| Crystal | Symmetry | Functional | Result |
|---|---|---|---|
| C12H8CdN8 | C2/c | r²SCAN+rVV10 | mean Bader charge (Cd) 1.30 e; mean Bader charge (C) 0.17 e; mean Bader charge (N) -0.52 e; mean Bader charge (H) 0.10 e |
| ScCoGe | No. 62 | r2SCAN | largest spin moment within a sphere 0.98 μB; best other order less best altermagnet -18 meV per magnetic atom |